Computed values

Ba<sub>5</sub>Cu in Cm / DFT-r2SCAN / free-carrier plasma frequency 0.85 eV / v<sub>F</sub>,rms 1.71 ×10⁵ m/s / product of electrical resistivity ρ and carrier mean free path λ 128 ×10⁻¹⁶ Ω m² / minimum plasma frequency 0.59 eV / maximum plasma frequency 0.98 eV / resistivity scaling figure of merit ρλ for the best axis 103 ×10⁻¹⁶ Ω m²
kröhnkite-type Na<sub>2</sub>Mn(SO<sub>4</sub>)<sub>2</sub>·2H<sub>2</sub>O / r2SCAN+U / occupation n_2p per O atom 5.0 / mean energy of the filled oxygen 2p states measured from the valence band edge -4.05 eV